First-principles data

Hf$_2$MgN$_4$Ti (space group R$\bar{3}$m) by DFT-r2SCAN → density 9.25 g/cm³, formation energy with respect to competing phases 37 meV per atom, cohesive energy E$_c$ 6.57 eV per atom, density of states at the Fermi level 0.24 per eV per atom
FeNi$_2$O$_4$ (space group Imma) by DFT-r2SCAN → density 5.63 g/cm³, formation energy with respect to competing phases 81 meV per atom, cohesive energy E$_c$ 4.90 eV per atom, density of states at the Fermi level 0.11 per eV per atom
double perovskite Ba$_2$MgMoO$_6$ by r²SCAN+U → density 6.14 g/cm³, formation energy with respect to competing phases -39 meV per atom
Al$_3$GaP$_4$ (space group Cm) by r²SCAN+rVV10 → density 2.80 g/cm³, formation energy with respect to competing phases 9 meV per atom, cohesive energy E$_c$ 4.22 eV per atom
AuRhS$_2$ (space group Pmmm) by DFT-r2SCAN → density 7.82 g/cm³, formation energy with respect to competing phases 265 meV per atom, cohesive energy E$_c$ 3.93 eV per atom, density of states at the Fermi level 0.25 per eV per atom
CsCuMgTe$_3$ (space group Cmcm) by optB86b-vdW → density 5.57 g/cm³, formation energy with respect to competing phases 113 meV per atom, density of states at the Fermi level 0.29 per eV per atom
AsHf$_4$Si$_3$Te$_4$ (space group P2$_1$/m) by DFT-r2SCAN → density 8.17 g/cm³, formation energy with respect to competing phases 16 meV per atom, cohesive energy E$_c$ 5.11 eV per atom, density of states at the Fermi level 0.17 per eV per atom
GaBi3 (space group R-3m) by r²SCAN+rVV10 → density 9.79 g/cm³, formation energy with respect to competing phases 98 meV per atom, cohesive energy E$_c$ 2.57 eV per atom, density of states at the Fermi level 0.54 per eV per atom
Al$_3$N$_7$OP$_2$Si (space group Pm) by DFT-r2SCAN → density 3.14 g/cm³, formation energy with respect to competing phases 51 meV per atom, cohesive energy E$_c$ 5.50 eV per atom
MnO$_4$Pd (space group P2$_1$/c) by r²SCAN+U → density 5.93 g/cm³, formation energy with respect to competing phases 26 meV per atom
NaBaNb2O5N (space group Cm) by DFT-r2SCAN → density 5.42 g/cm³, formation energy with respect to competing phases 49 meV per atom, cohesive energy E$_c$ 6.10 eV per atom
ZnSc8Hf6N15 (space group R3m) by DFT-r2SCAN → density 8.20 g/cm³, formation energy with respect to competing phases 25 meV per atom, cohesive energy E$_c$ 6.80 eV per atom, density of states at the Fermi level 0.16 per eV per atom
AlGaLiSbSn (space group R3m) by r²SCAN+rVV10 → density 4.69 g/cm³, cohesive energy E$_c$ 3.18 eV per atom
Pt2InSe3 (space group P-3m1) by r²SCAN+rVV10 → density 9.73 g/cm³, formation energy with respect to competing phases 8 meV per atom, cohesive energy E$_c$ 4.34 eV per atom, density of states at the Fermi level 0.26 per eV per atom
zinc-blende ZnS (space group F-43m) by r²SCAN+rVV10 → density 4.18 g/cm³, cohesive energy E$_c$ 3.35 eV per atom; vs observed: density = 4.1 g/cm³ (zinc blende, average for mineral), cohesive energy = 609 kJ/mol (zinc blende)
Cs$_2$MgTe$_2$ (space group Ibam) by r²SCAN+rVV10 → density 4.10 g/cm³, formation energy with respect to competing phases -32 meV per atom, cohesive energy E$_c$ 2.97 eV per atom